BaSr₃Sb₄Se₈F₄ (P1) by r²SCAN+rVV10 => formation energy from the elements -1.9 eV per atom